DFT results

GGA-PBEsol gives ReNaN₂F (P4/mmm, no. 123) a volume of 12.2 Å³ per atom. r²SCAN predicts that the Ta₃C₂(10-10) surface (P6₃mc, no. 186) has a surface energy of 2.62 J/m². r²SCAN gives KB₅C (P4/nmm, no. 129) a net moment of 0.00 μB per atom. r2SCAN+rVV10 gives InZnSbTe (R3m, no. 160) a density of 5.64 g/cm³, an energy above competing phases of 43 meV/atom and a cohesive energy of 2.73 eV/atom.